Calculated properties

crystal  system  functional  remark  result
MoF6 on aminated m-HfO2(001) with 3.8 nm⁻² of bridging NH2 and 3.8 nm⁻² of bridging OH  molecular adsorbate, areal density 0.95 nm⁻²  RPA+rSE@PBEsol//r2SCAN+rVV10  not checked against measurements; the surface is metastable, as it has a lower form; at best metastable, as a reacted form is lower in r2SCAN+rVV10  adsorption energy (negative if bound) -1.27 eV
a-GaZnO (Ga:Zn = 2:1)  O atom (bonded to 3 Ga at 1.86 to 1.95 Å), quenched sample no. 8, free of defects  r2SCAN meta-GGA  such values missed their lab check; a learned potential made the glass  quadrupole coupling C_Q of ¹⁷O 7.00 MHz; field-gradient asymmetry η 0.39
Al vacancy near the SiO2/Al0.25Ga0.75N interface, polar faces of Al0.25Ga0.75N  0.6 Å into the Al0.25Ga0.75N from interface 1, the metal face, (0001), of Al0.25Ga0.75N against SiO2, at a site bonded to 3 N + 1 O  HSE06 hybrid DFT  one site in one model; the defect moves or rebonds away from this site; includes a wider rearrangement of the stack; not converged with the cell's size; this method missed its lab check; includes rebonding  vertical level above valence band of Al0.25Ga0.75N (charge +3 to +2) 3.13 eV; relaxation energy after the vertical transition (charge +3 to +2) 1.97 eV; vertical level above valence band of Al0.25Ga0.75N (charge +2 to +3) -0.47 eV; relaxation energy after the vertical transition (charge +2 to +3) 1.63 eV; mass-weighted displacement ΔQ between the charge states (+3/+2) 6.3 amu^½ Å
(2×1)-reconstructed Si0.5Ge0.5(100) surface with each dimer atom terminated by one hydrogen atom  etch step (*Ge)(*Si)SiH2 → the surface without it + SiH2(g) (SiH2 leaving; once the site has reacted with 1 H2), at the Si that starts bonded to H at 1.49, H at 1.49, Si at 2.35 and Ge at 2.39 Å, whose 2.39 Å bond breaks, whose 2.35 Å bond breaks, 1.22 nm² cell  RPBE//r2SCAN+rVV10  r2SCAN+rVV10 missed its lab check on desorption; one random arrangement of the alloy  reaction energy (to the separated products) 3.68 eV
reaction Rh(hfac)(CO)2* → Rh(hfac)(CO)* + CO* on Rh(211) precovered with 5.6 NH per nm²  1.78 nm² cell, hfac: hexafluoroacetylacetonate  rev-vdW-DF2  this method missed its lab check on clean surfaces' barriers  activation barrier from the adsorbed reactant 0.10 eV; energy of the transition state relative to the gas-phase reactant -2.50 eV
V_Si near the interface in SiO2/4H-SiC model 4, with SiO2 on both polar faces  within the 4H-SiC layer, 6.4 Å from its C-polar (000-1) face adjoining SiO2 at interface 2, site bonded to 4 C  HSE06 hybrid DFT  one site in one model; shallow levels aren't counted; the defect moves or rebonds away from this site; a broken-symmetry spin state  stable charge with the Fermi level at the VBM of 4H-SiC 2 e; stable charge with the Fermi level at the CBM of 4H-SiC -3 e
α-SiO2 (quartz) (10-10) with 7.6 vicinal Si–OH per nm²  etch step (*O)3Si(OH) + HF(g) + NH3(g) → (*O)3SiF + H2O(g) + NH3(g) (HF replacing OH, with NH3 as the proton's relay), simulation cell of 1.31 nm²  HSE06-D3(BJ)//r2SCAN+rVV10  -  calculated gap of the thin slab with its surface states (before the step) 7.55 eV; highest occupied level of the slab (before the step, relative to vacuum) -9.41 eV; lowest unoccupied level of the slab (before the step, relative to vacuum) -1.87 eV; calculated gap of the thin slab with its surface states (after the step, with any gaseous product gone) 7.42 eV; highest occupied level of the slab (after the step, with any gaseous product gone, relative to vacuum) -9.29 eV; lowest unoccupied level of the slab (after the step, with any gaseous product gone, relative to vacuum) -1.87 eV
bixbyite indium(III) oxide  molybdenum-vacancy pair (Mo_{In}–V_{In}), charge +1, spin 1/2, on the In site with 6 O at a mean 2.18 Å and the In site with 6 O at a mean 2.19 Å, about C1 symmetry, nucleus: In with 6 O at 2.11 to 2.22 Å, 2.16 Å from the atom with the most spin  HSE06 hybrid DFT  this charge is never the stable one  quadrupole coupling eQVzz/h of ¹¹⁵In -108 MHz; field-gradient asymmetry η 0.54; net spin on the atom (in its Voronoi cell) -0.006 electrons; net s spin on the atom (in its PAW sphere) -0.005 electrons; net p spin on the atom (in its PAW sphere) -0.007 electrons; net d spin on the atom (in its PAW sphere) 0.001 electrons
reaction of adsorbed H2O with adsorbed O to give 2 adsorbed OH on Ir(100)  -  rev-vdW-DF2  this method missed its lab check; a lower minimum lies just before the saddle; the top lies below the separated reactants or products  activation barrier from the separately adsorbed reactants -0.17 eV
bare Ru(0001)  band of the antisymmetric deformation of CH3 bonded to Al (2 modes per cell) at the reacting site after the step AlMe2(OiPr) → AlMe(OiPr)* + Me*, 1.0 nm² cell  DFT (PBEsol)  not checked against measurements; the product may have lower forms  infrared intensity (per cell, field normal to the surface) 0.0 km/mol
gallium phosphide (GaP)  substitutional bromine on the phosphorus site (Br_{P})  r2SCAN meta-GGA  -  distance from the Br atom to its nearest neighbour, Ga (charge +2) 2.67 Å; displacement of the Br atom from the lattice site (charge +2) 0.05 Å; distance from the Br atom to its nearest neighbour, Ga (charge +1) 2.65 Å; displacement of the Br atom from the lattice site (charge +1) 0.09 Å; distance from the Br atom to its nearest neighbour, Ga (charge 0) 2.63 Å; displacement of the Br atom from the lattice site (charge 0) 0.14 Å
gaseous RhCl(PF3)4  -  ωB97X-D3(BJ)  -  dipole moment 3.34 D